{"compound": "Cs2AuCuTeSe", "space_group": "C2/m", "system": "2:2 superlattice", "method": "DFT (r2SCAN)", "E_f [eV per atom]": -0.83}
{"compound": "Hg5ZnSe2Te4", "space_group": "P3m1", "method": "SCAN", "remark": "doubtful: it includes the strain energy of another functional's geometry", "E_f [eV per atom]": -0.22}
{"compound": "AgAuCu4", "space_group": "Amm2", "system": "1:1 superlattice", "method": "DFT-LDA", "remark": "doubtful: it includes the strain energy of another functional's geometry", "E_f [eV per atom]": 0.04}
{"compound": "TaRuSi", "space_group": "P-6m2", "method": "mBEEF", "E_f [eV per atom]": -0.51}
{"compound": "LaSCl", "space_group": "P4/nmm", "method": "DFT (PBEsol)", "E_f [eV per atom]": -2.31}
{"compound": "Ti4AlGaO2", "space_group": "P-6m2", "system": "1:1 superlattice", "method": "SevenNet-0 (machine-learned potential)", "E_f [eV per atom]": -1.40}
{"compound": "AuIn", "space_group": "Pnma", "measured": "AuIn (phase not stated): formation enthalpy -10.8 kcal/mol (298.15 K)", "method": "hybrid DFT (HSE06)", "E_f [eV per atom]": -0.23}
{"compound": "HfV2MoN2", "space_group": "Imm2", "method": "PET-OMAD-S (machine-learned potential)", "remark": "doubtful: it relaxed to a cell whose proportions differ from the given one's by over 8%", "E_f [eV per atom]": -0.90}
{"compound": "CoNiAu2Cu2In2", "space_group": "P-4m2", "system": "1:1 superlattice", "method": "DFT (r2SCAN)", "remark": "not the ground state", "E_f [eV per atom]": -0.02}
{"compound": "Ta2AsP", "space_group": "Pmm2", "system": "4:4 superlattice", "method": "DFT (PBEsol)", "E_f [eV per atom]": -0.79}
{"compound": "HfInN2", "space_group": "P4/nmm", "system": "4:4 superlattice", "method": "DFT (PBEsol)", "E_f [eV per atom]": -0.81}
{"compound": "Co2Al2Ge", "space_group": "P-3m1", "method": "RPA@r2SCAN", "E_f [eV per atom]": -0.34}